F_O in amorphous In-Ga-Zn-O (In:Ga:Zn = 1:3:2) (at an O site originally bonded to Ga at 1.85 Å, In at 2.06 Å, In at 2.12 Å, Zn at 2.47 Å) was studied in HISS (remark: a learned potential made the glass; not checked against measurements; one site in one model; one of its charges may have a lower form; the ion has left its site, so it's more like an interstitial near a neutral vacancy; it settled at another place or with other bonds), where its (−1/+1) CTL below the CBM equals -0.57 eV.
A Ga atom occupying an Al lattice site paired with a Zn atom occupying an Al lattice site in sapphire (Al₂O₃) (charge +1, spin 1, about C1 symmetry, nucleus: Zn with 6 O at 1.92 to 2.23 Å, part of the defect, 2.23 Å from the atom with the most spin) was studied in HSE06 (remark: HSE06, which gave the structure, may spread the hole too far), where its zinc-67 nuclear quadrupole coupling constant (NQCC) equals -15.2 MHz, its quadrupolar asymmetry parameter ηQ equals 0.61, its spin density integrated over the atom's Voronoi cell equals 0.150 electrons, its s contribution to the site's PAW-sphere spin magnetisation equals -0.028 electrons, its p-orbital spin population in the atom's PAW sphere equals -0.032 electrons and its integrated d spin density inside the atomic PAW sphere equals 0.210 electrons.